Crystal & Symmetry & System & Functional & Result \\
\hline
InAl$_4$Sb$_5$ & I$\bar{4}$ & - & PET-OMat-S (machine-learned potential) & shear modulus (Hill average) 25.62 GPa; Young's modulus (Hill average) 64.77 GPa; elastic constant C11 74.42 GPa; elastic constant C12 28.41 GPa; elastic constant C13 34.20 GPa; elastic constant C33 68.91 GPa \\
Fe$_2$GaAl & Pm$\bar{3}$m & Cu substituting for Ga (CuGa) (site 1 of 2), 1/8 substitution & r2SCAN & substitution energy 0.12 eV \\
GeSiO$_4$ & P222$_1$ & - & SCAN & theoretical widest gap near the Fermi level 5.231 eV; theoretical gap between filled and empty levels 5.231 eV \\
gamma-MoC & P-6m2 & Ga substituting for Mo, 1 in 18 & HSE06 & substitution energy 4.56 eV \\
NaBe$_4$As$_3$ & P4/mmm & - & Hartree-Fock & theoretical widest gap near the Fermi level 5.790 eV; theoretical gap between filled and empty levels 5.790 eV \\
Sr$_2$ZnAl$_3$ & Cm & La substituting for Sr (LaSr) (site 2 of 2), 1/8 substitution & PBEsol & substitution energy -0.62 eV \\
Pt$_2$Al$_3$ & P$\bar{3}$m1 & - & r²SCAN-L & density of states within about 0.4 eV of the Fermi level 0.189 states/eV per atom \\
Pb$_2$SeTe & R3m & - & r2SCAN & formation energy -0.53 eV/atom \\